Calculated properties

With LAK with a full core hole on r2SCAN geometries, we obtain for an O atom (neighbours Zn at 2.03 Å (which has 5 O), In at 2.14 Å (6 O), Zn at 2.15 Å (4 O), In at 2.19 Å (5 O)) in amorphous In-Zn-O with In:Zn = 1:2 (defect-free, melt-quenched sample 4, broadened by 1 eV, energy scale aligned to the experimental peak of ZnO) (remark: such values missed their lab check; a learned potential made the glass) an O K-edge onset energy (σ = 0.25 Mb) of 531.45 eV, a centre of gravity of the oxygen K-edge X-ray absorption spectrum over 528–548 eV of 538.38 eV, an O K-edge XANES peak energy (peak 1 of 2) of 533.7 eV and an absorption peak position E$_{peak}$ at the O K edge (peak 2 of 2) of 539.3 eV.